Calculated properties

At the r²SCAN+rVV10 level, the band of the Si-O stretch of OH bonded to Si (mixed with the bend of OH bonded to Si; motion of the slab's own bonds; the lower in wavenumber of 2 such; one mode per cell) at the reacting site after the step O-H* + HfCl4 → O-HfCl3* + HCl on α-quartz SiO$_{2}$(0001) slab with geminal silanols at 9.7 per nm² (1.4 nm² supercell) (remark: such values missed their lab check in r2SCAN+rVV10; the product may have lower forms; less sure, as it couples to atoms that were held) shows a harmonic frequency of 911 cm⁻¹.